transition-state theory on r²SCAN+rVV10 run on bare NiSi(010) surface, indexed in Pnma with b as the shortest axis, etch step NF3(g) → F (on 1 Si) + NF2 (on 1 Si) (NF3 breaking its N-F bond), 1.13 nm² surface cell (remark: not checked against measurements; the surface is metastable, as it has a lower form) finished: log10 of the rate per empty site in s⁻¹ for gas-phase reactant at 1 Torr crossing the barrier at 250 °C = 4.6, log10 of the rate per empty site in s⁻¹ for gas-phase reactant at 1 Torr crossing the barrier at 600 °C = 3.9, log10(k/s⁻¹) from the adsorbed state at 25 °C = 10.7, log10(k/s⁻¹) from the adsorbed state at 250 °C = 11.7, log10(k/s⁻¹) from the adsorbed state at 600 °C = 12.2
r²SCAN on r²SCAN+rVV10 geometries run on Ru(0001), with a quarter layer of O in hcp hollows (2×2), surface Ru atom (bonded to 9 Ru, and to F of the adsorbate; 1.2 Å below the adsorbate-free surface's top heavy atom) beside reacted hexafluorobutadiene (split into F (on Ru) and C4F5 (on O and Ru)), coverage 0.99 per nm² (remark: other products may be lower) finished: initial-state Bader charge of Ru (no core hole) = 0.15 e, Bader charge on core-ionised Ru, counting the hole's positive charge = -0.14 e
rev-vdW-DF2//r²SCAN+rVV10 run on SiO2(101) surface in the α-cristobalite phase with a silanol number of 4.9 OH/nm² (single silanols), etch step (*O)SiF3 + NH3(g) → *OH + SiF3(NH2)(g) (NH3 breaking the last Si-O back bond; once the site has reacted with 2 HF), 1.63 nm² surface cell (remark: r2SCAN+rVV10 missed its lab check on barriers; a higher saddle may lie on the way; a lower path may exist) finished: forward barrier from the adsorbed state = 1.43 eV, saddle-point energy relative to the separated-reactant asymptote = 0.52 eV, Ea,rev (from adsorbed products) = 0.62 eV, overall activation energy (maximum energy rise from any state to any later state, desorption included) = 1.48 eV
r²SCAN run on In-Ga-Zn oxide (amorphous, 4:2:3 metal atomic ratio), O atom (bonded to 2 In, 1 Ga and 1 Zn; 3.00 Å from the defect) at interstitial H (charge +1; as a hydroxyl; nearest metals Zn at 2.4 Å, In at 2.4 Å, In at 2.7 Å, In at 2.8 Å and In at 3.0 Å) (remark: not checked against measurements; a learned potential made the glass; without the cell's charged background, about 0.2 eV higher per unit of positive charge; with the core hole its sign may differ) finished: O 1s binding energy shift in the initial-state approximation, relative to the O mean in the pristine film = 0.32 eV, ΔEB(O 1s, initial state) with respect to the same site in the defect-free cell = 0.10 eV
r²SCAN+rVV10 run on Si(100)-(2×1):H,NH2 with one of each on every dimer and all NH2 along the same edge of the row, Cl atom (in Cl2MoO; bonded to Mo; one of 2 alike) of reacted MoO2Cl2 (split into Cl2MoO (on N) and O (on Si)), at a coverage of 0.85/nm² (remark: other products may be lower) finished: Cl-Mo bond distance = 2.39 Å, height relative to the topmost heavy atom of the surface before adsorption = 1.9 Å
r²SCAN on HSE06 geometries run on InGaZnO4 (indium gallium zinc oxide) (P2/m), Si incorporated on the Ga sublattice complexed with a native O interstitial, Ga and Zn ordered in rows, charge 0, spin 1/2, about C1 symmetry, nucleus: O with 2 Ga at 1.86 to 2.10 Å and 2 Zn at 1.93 to 2.01 Å, 4.61 Å from the atom with the most spin (remark: this charge is never the stable one; in a test radical the isotropic part was over 25% off the all-electron value) finished: ¹⁷O Fermi contact term = -9.46 MHz, ¹⁷O dipolar hyperfine coupling T (A∥ = a_iso + 2T) = -4.88 MHz
PBE0-D3(BJ) run on gas-phase reaction Ru(EtCp)(dmpd) + NH3 → Ru(EtCp)(NH2) + Hdmpd, dmpd: 2,4-dimethylpentadienyl finished: absolute value of the TS imaginary frequency = 956 cm-1, breaking N-H bond length in the transition state = 1.439 Å, breaking Ru-C bond length in the transition state = 3.445 Å, forming C-H bond length in the transition state = 1.274 Å, forming Ru-N bond length in the transition state = 2.068 Å
RPBE on rescaled r²SCAN geometries run on NiSi2 (Fm-3m), free-standing 2.18 nm thick (111) film, 21 atomic layers, both faces Si-terminated and cut 0.78 Å above the next Ni layer (remark: not checked against measurements) finished: formation energy per atom relative to the parent bulk crystal at 0 K = 0.069 eV per atom, surface excess energy based on nominal area at 0 K = 0.90 J/m^2
r²SCAN run on Pt diffusion along the Σ5 (310)[001] symmetric tilt grain boundary in fcc Cu (remark: this method missed its lab check) finished: ΔE for moving the solute from its most stable bulk Cu site to the segregation site (negative = downhill) = -0.37 eV
rev-vdW-DF2 run on the reaction cyclo[C(CH3)CH2CH2CHCH]* → MeCpH* + H* on Rh(111), MeCpH: 1-methylcyclopentadiene (remark: not checked against measurements) finished: surface reaction energy ΔE, each adsorbate in its own cell = -0.43 eV
r²SCAN run on 4H-SiC (P6_3mc), Ti incorporated on the Si sublattice complexed with a C-site vacancy, C_h–Si_k site pair, total magnetization 0 μ_B (q = 0) and 1 μ_B (q = -1) (remark: the spin is unsure; a lower electronic state was found; such barriers missed their lab check, and real ones can be far lower) finished: ΔEb for e⁻ capture (Marcus), initial charge state 0 = 0.22 eV, Marcus barrier height for hole trapping at the defect with charge -1 = 0.71 eV
B2GP-PLYP-D3(BJ)//ωB97X-D3(BJ) run on gas-phase dissociative electron attachment e⁻ + SnCl3(NHtBu) → SnCl3 + NHtBu⁻ (remark: not checked against measurements) finished: reaction threshold energy from thermochemistry at 0 K = 2.19 eV
r²SCAN+rVV10 run on hydroxylated monoclinic HfO2(-111), with 2.3 terminal OH and 2.3 bridging OH per nm², etch step *Hf + *OH + HBr(g) → *Hf-Br + H2O(g) (HBr turning OH into H2O), 1.31 nm² cell finished: zero-point energy correction to the pre-reaction adsorption energy = 0.05 eV, ΔZPE of reaction (separated reactants → separated products) = 0.05 eV
HSE06 ΔSCF run on a-SiO2/β-Ga2O3(-201), O atom (bonded to 2 Si at 1.62 to 1.64 Å with an angle of 154°; 6.2 Å into the amorphous SiO2 from the interface) in a stack (remark: atoms' shifts narrowly missed their lab check; one small model of the interface; includes this model's interface dipole) finished: O 1s photoemission peak shift on the binding-energy scale, measured from the mean position inside the β-Ga2O3 = 1.59 eV
a collision-limit estimate on ωB97M(2)//PBE0-D3(BJ) run on the gas-phase reaction ZnMe(SiH3) → ZnMe + SiH3 (remark: not checked against measurements) finished: log10 of the upper limit to the high-pressure-limit rate constant (s⁻¹) at 200 °C = -15.0, log10 of the upper limit to the high-pressure-limit rate constant (s⁻¹) at 300 °C = -9.3, log10 of the upper limit to the high-pressure-limit rate constant (s⁻¹) at 400 °C = -5.4
CCSD(T)//PBE0-D3(BJ) run on gas-phase reaction InMe3 + H2S → InMe2(SH) + CH4 (remark: not checked against measurements) finished: enthalpy of reaction at 298 K = -124.9 kJ/mol
LDA run on w-AlN:B with B at 8.33% of cation sites, (0001) layer, +2% biaxial strain, one quasi-random Al44B4N48 structure, lowest polarization-inversion path found with no constraint on the path, 48 formula units (remark: not checked against measurements) finished: polarization reversal barrier = 80.2 meV per formula unit
LAK on r²SCAN geometries run on a-InGaO (In:Ga = 1:1), Ga atom (neighbours O at 1.83, 1.83 and 1.86 Å; nearest metal Ga at 3.09 Å; 1.72 Å from the defect) at an O vacancy (charge +1; the missing O was bonded to 1 In and 2 Ga; nearest metals Ga at 1.7 Å, In at 1.9 Å, Ga at 2.6 Å, Ga at 3.3 Å and In at 3.4 Å) (remark: not checked against measurements; a learned potential made the glass; the isotropic part lacks core polarization; this form is never the stable one in HSE06) finished: isotropic hyperfine parameter for ⁶⁹Ga = 785 MHz, ⁶⁹Ga principal hyperfine coupling (smallest in magnitude) = 728 MHz, principal ⁶⁹Ga hyperfine coupling constant of intermediate magnitude = 731 MHz, largest-magnitude principal value of the ⁶⁹Ga hyperfine tensor = 897 MHz
one-shot HSE06 on r²SCAN+rVV10 orbitals and geometries run on a free-standing (01-12) film of 8 cation layers cut from α (corundum, R-3c) Al2O3, indexed on a 4.8 × 4.8 × 13.0 Å cell, with 1 × (O added as a peroxide) on each face per 24 Å² cell (remark: not checked against measurements; the k-mesh can miss a band edge) finished: Eea relative to the bulk conduction-band edge (mean of both sides) = 1.44 eV
r²SCAN run on AlN (aluminum nitride) (P6_3mc), wurtzite-type, stretched along [0001] with transverse and shear stresses relaxed to zero finished: minimum Al–N distance at maximum stress among atoms that are neighbors in the unstrained crystal = 1.9 Å, length of the longest original Al–N bond at the stress maximum = 2.20 Å
scalar-relativistic r²SCAN run on pair of neutral C and Ni atoms in vacuum, lowest-energy state found, ratio of the interatomic potential to the unscreened nuclear repulsion (remark: not checked against measurements) finished: Coulomb screening factor for atoms 0.1 Å apart = 0.489, Coulomb screening factor for atoms 0.125 Å apart = 0.425, Coulomb screening factor for atoms 0.15 Å apart = 0.370, Coulomb screening factor for atoms 0.2 Å apart = 0.280, Coulomb screening factor for atoms 0.25 Å apart = 0.215, Coulomb screening factor for atoms 0.3 Å apart = 0.169
scalar-relativistic ωB97M-V run on an isolated pair of neutral Li and Zr atoms, lowest electronic state found, head-on collision, by centre-of-mass energy (remark: not checked against measurements) finished: apsis of the collision at 1000 eV = 0.3107 Å, apsis of the collision at 3000 eV = 0.1783 Å
r²SCAN run on Si3N4, recoil event initiated on the silicon sublattice, β-Si3N4 lattice, 182 atoms, T = 0 K, one run, 56.3 eV primary knock-on atom with 4 bonds to N, launched along [-0.23 -0.31 0.54 1] at 41° to the vector to a bonded neighbour, aimed to miss the N atom 3.8 Å ahead by 0.8 Å (remark: not checked against measurements) finished: max. PE over trajectory frames (perfect lattice taken as zero) = 41.44 eV
HSE06 (partly with r²SCAN force constants) + T-matrix and Boltzmann transport run on InAs (indium arsenide), Ca incorporated on the In sublattice, charge state -1, free-carrier scattering neglected, defect concentration 1 × 10²⁰ cm⁻³ (remark: the same calculation in r2SCAN missed its lab check on dopants that give free carriers; the defect's scattering is probably a little low) finished: κL (300 K, defect IFC perturbation only) = 13.0 W/mK
GGA-PBEsol run on ZrSiO4 (I4_1/amd), migration of the As interstitial, path: the lowest for long-range travel along one line, charge -1 (remark: not checked against measurements) finished: activation barrier for hopping = 0.60 eV
r²SCAN run on N dangling bond (backed by two Si) with added H near the interface of SiO2 on Si3N4, 6.0 Å from interface 2 on the amorphous Si3N4 side (remark: one site in one model; this method missed its lab check) finished: relaxed N-H bond length, charge 0 = 1.028 Å, harmonic N-H stretch wavenumber, charge state 0 = 3221 cm-1, anharmonic N-H stretch LVM frequency, charge state 0 = 2988 cm-1, harmonic ν̃(N–D) for defect charge 0 = 2354 cm-1, anharmonic N–D stretching-mode wavenumber (q = 0) = 2230 cm-1
r²SCAN run on C on the Si site at the Σ11 (113)[1-10] symmetric tilt grain boundary in fluorite CoSi2, substitutional at a Si site 2.2 Å from the GB plane, one solute per 0.94 nm² (remark: not checked against measurements; the solute relaxes over 1 Å off that site) finished: impurity segregation energy with respect to a substitutional lattice site in bulk CoSi2 (negative if bound) = 0.03 eV
ωB97X-D3(BJ) run on gaseous ZrClBr2⁻, triplet, anion of: dibromochlorozirconium (remark: a ground state's spin is unsure) finished: Zr-Cl internuclear distance = 2.422 Å, central atom–ligand distance d(Zr–Br) = 2.603 Å, θ_Br-Zr-Br = 108 °, minimum Br-Zr-Cl angle = 125 °, ∠(Br–Zr–Cl)_max = 126 °
DD-r²SCAN run on ordered Hf0.5Zr0.5O2 (Pc), Al incorporated on the Hf sublattice complexed with N incorporated on the O sublattice, atomically ordered alloy, global-minimum geometry for each charge state q (remark: the supercell may bias an open shell's anisotropy; not checked against measurements) finished: slope of defect formation energy vs. (001) biaxial tensile strain, charge state +1, Fermi level at VBM = -10 meV/%, formation energy strain slope, uniaxial tension ∥ [100], q = +1, EF − E_VBM = 0 = 2 meV/%
HSE run on tungstenite (WS2) (P6_3/mmc), Nb incorporated on the W sublattice (remark: may be too deep; less sure for a partly filled d or f shell; this method missed its lab check) finished: (0/−) CTL above the VBM = 0.12 eV, (0/−) CTL below the CBM = 1.47 eV
CCSD(T)//ωB97X-D3(BJ) run on the gas-phase dissociation RhOF2 → RhF2 + O (remark: not checked against measurements; some of this molecule's thresholds have a large triples correction) finished: bond dissociation energy D_0 = 3.27 eV
r²SCAN+rVV10//rev-vdW-DF2 run on the reaction Mo((CH3)3CN)2(N(CH3)2)2* → Mo((CH3)3CN)2(N(CH3)2)* + N(CH3)2* on Mo(110) precovered with 3.4 C2H5 per nm², 1.75 nm² cell (remark: the same calculation in rev-vdW-DF2 missed its lab check on clean surfaces' barriers; the layer rearranges into a higher form than its reference, and a lower one may exist; the barrier may be too high, as the path starts above the reactants' lowest state) finished: activation barrier relative to the adsorbed reactant = 0.59 eV